{"compound": "Fe2Ni", "space_group": "Immm, orthorhombic", "system": "neutral interstitial nitrogen atom (N(i)), supercell of 27 atoms, under iron-rich conditions", "method": "DFT-PBEsol", "formation energy [eV]": -0.41}
{"compound": "In2BP2As", "space_group": "I-4m2, tetragonal", "system": "neutral indium-on-arsenic antisite defect (In(As)), 30 atoms per supercell, pure elements as reference", "method": "DFT-PBEsol", "formation energy [eV]": 1.40}
{"compound": "ThRhAl", "space_group": "P31m, trigonal", "system": "neutral thorium vacancy (V(Th)), 27 atoms per supercell, pure elements as reference", "method": "DFT-r2SCAN", "formation energy [eV]": 3.90}
{"compound": "La2LuYO6", "space_group": "Pm, monoclinic", "system": "neutral lanthanum self-interstitial (La(i)), 30 atoms per supercell, pure elements as reference", "method": "DFT-PBEsol", "formation energy [eV]": 5.92}
{"compound": "θ-Al2Cu", "system": "neutral copper vacancy (V(Cu)), supercell of 24 atoms, under copper-rich conditions", "method": "DFT-PBE", "formation energy [eV]": 1.04}
{"compound": "ordered Ga0.5Al0.5N", "space_group": "R3m, rhombohedral", "system": "neutral gallium-on-aluminum antisite defect (Ga(Al)), 28 atoms per supercell, pure elements as reference", "method": "BLYP", "remark": "doubtful: it includes the strain energy of another functional's geometry", "formation energy [eV]": 2.53}
{"compound": "full-Heusler LiPd2Ge", "system": "neutral germanium vacancy (V(Ge)), 32 atoms per supercell, pure elements as reference", "method": "r2SCAN+D3(BJ)", "formation energy [eV]": 2.24}
{"compound": "SnGe4STe4", "space_group": "P1, triclinic", "system": "neutral interstitial hydrogen atom (H(i)), 30 atoms per supercell, pure elements as reference", "method": "rVV10", "formation energy [eV]": 1.24}
{"compound": "α′-Ag3In", "space_group": "Pm-3m", "system": "neutral O interstitial, 32-atom cell, Ag-rich", "method": "DFT (LDA)", "remark": "doubtful: it includes the strain energy of another functional's geometry", "formation energy [eV]": -1.32}
{"compound": "Ti3WAl8", "space_group": "Amm2", "system": "neutral Al-on-Ti antisite (site 3 of 3), 36-atom cell, from the pure elements", "method": "DFT (LDA)", "remark": "doubtful: it includes the strain energy of another functional's geometry", "formation energy [eV]": 1.46}
{"compound": "Ti2TaNbRu4", "space_group": "P4/mmm, tetragonal", "system": "neutral niobium vacancy (V(Nb)), 32 atoms per supercell, pure elements as reference", "method": "PET-OMat-S (machine-learned potential)", "formation energy [eV]": 0.97}
{"compound": "Ni3Fe", "space_group": "I4/mmm, tetragonal", "system": "neutral nickel vacancy (V(Ni)) (site 2 of 2), supercell of 32 atoms, under nickel-rich conditions", "method": "vdW-DF-cx", "remark": "doubtful: it includes the strain energy of another functional's geometry", "formation energy [eV]": 2.29}
{"compound": "ordered Hf0.5Zr0.5O2", "space_group": "I4_1/a, tetragonal", "system": "neutral interstitial lithium atom (Li(i)), 24 atoms per supercell, pure elements as reference", "method": "DFT (LDA)", "remark": "doubtful: it includes the strain energy of another functional's geometry", "formation energy [eV]": 1.42}
{"compound": "Li2AgSn", "space_group": "Fm-3m", "system": "neutral Ag vacancy, 32-atom cell, from the pure elements", "method": "DFT-PBEsol", "formation energy [eV]": 0.64}
{"compound": "W3GeSi5", "space_group": "Fmm2", "system": "neutral Si vacancy (next to 1 Ge, 4 Si and 5 W), 27-atom cell, from the pure elements", "method": "PET-MAD-S 1.6 (machine-learned potential)", "formation energy [eV]": 1.66}
{"compound": "In2GaAs2Sb", "space_group": "P3m1", "system": "neutral Sb vacancy, 24-atom cell, from the pure elements", "method": "DFT-PBEsol", "remark": "doubtful: it includes the strain energy of another functional's geometry", "formation energy [eV]": 1.91}